Computed values

transition-state theory on r2SCAN+rVV10 run on clean (0001) surface of ruthenium, reaction Hf(OtBu)4 → Hf(OtBu)3* + OtBu* (Hf(OtBu)4 = tetrakis(tert-butoxo)hafnium) at a full inhibitor layer of acetylacetone (enol) (bound by Hacac → C5H7O2* + ½ H2; 2.5 per nm²), 1.57 nm² cell, gas at 10 Pa (remark: not checked against measurements; an unconfirmed saddle; the inhibitors move aside, over an unknown barrier; with estimated vibrations) finished: log10 of the prefactor of the reaction from the adsorbed state in s⁻¹ at 250 °C = 11.8, decadic logarithm of the rate coefficient in s⁻¹ for reaction out of the adsorbed state at 250 °C = -8.3
transition-state theory on r2SCAN+rVV10 run on amorphous SiO₂ film surface with an areal OH density of 4.1/nm², reaction O-[C6H12BO2]* + MoO2Cl2 → O-MoOCl2(O[C6H12BO2])* at a full inhibitor layer of pinacolborane (bound by HBpin + H* → BC6H12O2* + H2; 2.8 per nm²), less one molecule per cell,, 1.45 nm² cell, gas at 10 Pa (remark: not checked against measurements; one patch of a glass that a learned potential made; the slab has a lower form; with estimated vibrations) finished: log10 of the prefactor of the reaction from the adsorbed state in s⁻¹ at 400 °C = 11.7, decadic logarithm of the rate coefficient in s⁻¹ for reaction out of the adsorbed state at 400 °C = 1.0
transition-state theory on r2SCAN+rVV10 run on amorphous HfO2 with 6.7 OH per nm², reaction iPrOH → OiPr* + H* (by O-H scission; iPrOH = isopropanol), 1.19 nm² cell, gas at 10 Pa (remark: this method missed its lab check on sticking probabilities; one patch of a glass that a learned potential made; with estimated vibrations) finished: log10 of the prefactor of the reaction from the adsorbed state in s⁻¹ at 250 °C = 12.8, decadic logarithm of the rate coefficient in s⁻¹ for reaction out of the adsorbed state at 250 °C = 8.5
transition-state theory on r2SCAN+rVV10 run on clean (110) surface of tungsten, reaction SiH2I2 → SiH2I* + I* at a full inhibitor layer of (dimethylamino)trimethylsilane (bound by SiMe3(NMe2) → SiC5H14N* + ½ H2; 2.0 per nm²), 1.48 nm² cell, gas at 10 Pa (remark: not checked against measurements; from a constrained structure, not a true saddle; the inhibitors move aside, over an unknown barrier; the top may be a constrained point on the way into the layer; with estimated vibrations) finished: log10 of the prefactor of the reaction from the adsorbed state in s⁻¹ at 400 °C = 12.2, decadic logarithm of the rate coefficient in s⁻¹ for reaction out of the adsorbed state at 400 °C = 7.4
transition-state theory on r2SCAN+rVV10 run on a-Si₃N₄ surface bearing 4.3 NH₂ groups and 4.3 NH groups per nm², reaction [C4H10N]H* + Hf(NMe2)4 → [C4H10N]Hf(NMe2)3* + HNMe2 (Hf(NMe2)4 = tetrakis(dimethylamido)hafnium) at a full inhibitor layer of butylamine (bound by BuNH2 → C4H11N*; 1.7 per nm²), 1.16 nm² cell, gas at 10 Pa (remark: not checked against measurements; an unconfirmed saddle; its edge-sharing tetrahedra may be unusually reactive; one patch of a glass that a learned potential made; other bonds change too; the slab has a lower form; with estimated vibrations) finished: log10 of the prefactor of the reaction from the adsorbed state in s⁻¹ at 250 °C = 13.1, decadic logarithm of the rate coefficient in s⁻¹ for reaction out of the adsorbed state at 250 °C = 5.2